compound  space group  case  method  remark  result
Mg$_{2}$Pb$_{5}$Se$_{7}$  P$\bar{1}$  neutral missing Se atom (site 4 of 4), 28-atom host supercell, chemical potentials taken from the elemental phases  HSE06  doubtful: it includes the strain energy of another functional's geometry  formation energy E$_{f}$ 2.72 eV
MgCuP  P63mc  (11-20) surface, 7.9 Å film  r2SCAN  -  EA 2.95 eV
LiLuTe$_{2}$  P$\bar{3}$m1  (11$\bar{2}$0) face, d$_{slab}$ = 8.4 Å  LDA  -  valence band maximum below the vacuum level 5.52 eV
Ir$_{2}$In$_{5}$  C2/c  (001) face, d$_{slab}$ = 3.8 Å  BEEF-vdW  -  D(E) averaged from about 0.2 eV below to about 0.2 eV above E$_{F}$ 0.633 states/eV per atom
Y$_{6}$Rh$_{5}$Cu  Cmmm  (010) face, d$_{slab}$ = 21.5 Å  N12  -  WF 3.12 eV
CaMg$_{4}$Pd$_{2}$  P4$_{2}$/mnm  (001) face, d$_{slab}$ = 4.4 Å  r2SCAN+rVV10  -  surface energy σ 1.03 J/m²
L12 AuCu$_{3}$  -  (311) face, d$_{slab}$ = 5.6 Å  r2SCAN  -  surface energy σ 1.61 J/m²
Sr3Ca2Al5Sn  P-6m2  neutral H interstitial, 33-atom cell, from the pure elements  PBEsol  -  formation energy E$_{f}$ -0.34 eV
AuCu5Sn6  P-31m  -  r2SCAN  -  E$_{form}$ -0.01 eV per atom
Sr3SiO5  P4/ncc  In substituting for Si, 1 in 4  TASK  -  total spin magnetic moment of the cell 0.999 Bohr magnetons; maximum local spin moment 0.219 Bohr magnetons
CoPdNi2  I-4m2  (100) surface, 3.6 Å film  rMS-RPBEl  doubtful: it includes the strain energy of another functional's geometry  surface energy σ 1.99 J/m²
Sc$_{8}$BiSb$_{5}$  I$\bar{4}$  As-for-Sb substitution (site 1 of 2), 1 in every 10 substituted  PBEsol  -  ΔE$_{sub}$ -0.56 eV